orthorhombic beryllium silicon nitride, Ir_Be center, 1/8 substitution by HISS -> computed largest energy gap near the Fermi level 2.745 eV, computed gap between the highest occupied and lowest unoccupied levels 2.745 eV, net spin magnetization integrated over the cell 3 μB, largest atomic spin magnetic moment 1.536 μB
potassium rhodium oxide K4RhO5 in I4, Pd_Rh center, 1/4 substitution by HSE12 -> computed largest energy gap near the Fermi level 1.973 eV, computed gap between the highest occupied and lowest unoccupied levels 1.973 eV, net spin magnetization integrated over the cell 11 μB, largest atomic spin magnetic moment 1.347 μB
ordered Sr0.5Ca0.5CuF4 in I-4, Cr_Cu center (site 2 of 2), 1/8 substitution by HSE06 (remark: doubtful) -> computed largest energy gap near the Fermi level 1.398 eV
ferroelectric lithium niobate in R3c, K_Li center, 1/8 substitution by HSE06 -> computed largest energy gap near the Fermi level 4.707 eV, computed gap between the highest occupied and lowest unoccupied levels 4.707 eV; vs experiment: undoped LiNbO3 (trigonal, R3c): band gap = 4.0 eV
α-SrSiO3 in C2/c, In substituting for Sr (site 2 of 2), 1 in 6 by PBEsol (remark: doubtful) -> computed largest energy gap near the Fermi level 2.306 eV
Ba2H3I in P-3m1, Sr_Ba center, 5.56% Sr-doped by TM -> computed largest energy gap near the Fermi level 2.406 eV, computed gap between the highest occupied and lowest unoccupied levels 2.406 eV
silicon diselenide in P21/c, Bi_Si center (site 1 of 2), 1/8 substitution by HSE06+D3(BJ) -> computed largest energy gap near the Fermi level 0.965 eV, computed gap between the highest occupied and lowest unoccupied levels 0.000 eV; vs experiment: undoped SiSe2 (phase not stated): band gap = 2.4 eV
ordered Rb0.5K0.5SrI3 in R3 by HSE06 -> computed largest energy gap near the Fermi level 5.103 eV, computed gap between the highest occupied and lowest unoccupied levels 5.103 eV